Formula	Case	Functional	Remark	Result
reaction Ni(iPr-dad)2* → Ni(CH3CH(CH3)NCHCHNC(CH3)CH3)(iPr-dad)* + H* on Al/Ni-terminated NiAl(110) precovered with 1.8 CH3CH(CH2)CH3 per nm²	1.64 nm² cell, iPr-dad: 1,4-diisopropyl-1,4-diazabutadiene	r²SCAN+rVV10//rev-vdW-DF2	the same calculation in rev-vdW-DF2 missed its lab check on clean surfaces' barriers; any barrier to entering the layer is left out	apparent activation energy relative to the gas-phase reactant -0.42 eV
single manganese atom on the (100) face of iridium	-	PBEsol	the same calculation in r2SCAN+rVV10 missed its lab check on barriers	lowest hopping diffusion barrier 0.838 eV
single manganese atom on the (111) face of rhodium	-	transition-state theory on RPBE with PBEsol's prefactor	the same calculation in r2SCAN+rVV10 missed its lab check on barriers	hop frequency per pathway in the easiest direction at 25 °C 2.7e+10 s⁻¹; hop frequency per pathway in the easiest direction at 100 °C 6.5e+10 s⁻¹
Si0.5Ge0.5(100), with OH on each dimer's Si and H on its Ge, on alternate sides of the row	F atom (in F4S, which has no bond to the surface; bonded to S; one of 2 alike) of reacted SF6 (split into F4S (with no bond to the surface) and 2 × F (on Si)), coverage 0.82 per nm²	r²SCAN on r²SCAN+rVV10 geometries	one random arrangement of the alloy; other products may be lower; less sure, as electrons probably drifted into a level that the hole pulls down	F Bader charge (core-hole state, incl. hole charge) 0.04 e; ΔN_Bader of the adsorbate (core-hole state minus ground state, overestimates charge transfer) 0.29
anatase TiO₂(101) fluorinated to 5.2 terminal and 5.2 bridging F per nm²	C atom (bonded to 3 H and C; C-C 1.49 Å) of intact adsorbed acetylacetone (enol), coverage 0.86 per nm²	r²SCAN+rVV10	a bond of the surface opens	shortest C-H bond distance 1.09 angstrom; largest bonded C–H distance 1.10 angstrom; height along the surface normal, measured from the adsorbate-free slab's topmost heavy atom 1.9 angstrom
amorphous In-Zn oxide (In:Zn = 1:5)	In atom (bonded to 4 O; to 5 O without the defect; 2.57 Å from the defect) at an O vacancy (charge 0; the missing O was bonded to 1 In and 3 Zn; nearest metals Zn at 1.7 Å, Zn at 1.9 Å, Zn at 2.0 Å, In at 2.6 Å and Zn at 3.1 Å)	HSE06 on r²SCAN geometries	such values missed their lab check, which had only other elements; a learned potential made the glass; it may ionize in a larger cell	C_Q (e²qQ/h) of ¹¹⁵In 338 MHz
vapor-phase ligand metathesis of HfH₂(CH₃O)₂ with SiH₄ giving HfH₃(CH₃O) and SiH₃OCH₃	-	transition-state theory with Eckart tunneling on ωB97M-V//ωB97X-D3(BJ)	not checked against measurements	decadic logarithm of the fraction of reactive collisions in the infinite-pressure limit at 100 °C -16.5; decadic logarithm of the fraction of reactive collisions in the infinite-pressure limit at 200 °C -12.9; decadic logarithm of the fraction of reactive collisions in the infinite-pressure limit at 300 °C -10.9; decadic logarithm of the fraction of reactive collisions in the infinite-pressure limit at 400 °C -9.9
Be-doped InAlP₂ (P-4m2, 6.25% of Al sites substituted, 6.8×10²⁰ cm⁻³)	ordered alloy, periodic array of neutral dopants, at the undoped r2SCAN lattice	r²SCAN	not checked against measurements	average relative change in lattice parameter for an unconstrained cell -0.249 %; c-axis strain ε_c for an unconstrained cell -0.017 %; stress-free strain perpendicular to c -0.366 %; (Δa/a)/N_dopant -3.66 Å³; calculated lattice-strain contribution to the doping-induced band gap change -0.025 eV